Formula; Symmetry; System; Method; Result
tetragonal Fe4PdCo2; I4mm; +1.6% biaxial strain in the (110) plane, other dimensions held; EAM (force field); "energy difference ΔE with respect to the unstrained lattice 7.566 meV per atom; direction-averaged in-plane stress σ_ip (positive for tension) 6.108 GPa"
hexagonal PdTiSi; P63mc; -; HSEsol; "near-Fermi-level density of states (DOS, window half-width ≈ 0.2 eV) 0.271 states/eV per atom; G_Hill 78.94 GPa; polycrystalline Young's modulus (Hill) 205.8 GPa; relative energy vs. the Pnma polymorph 130.8 meV per atom; ν (Hill average) 0.304; longitudinal acoustic velocity (polycrystalline average) 6.388 km s⁻¹"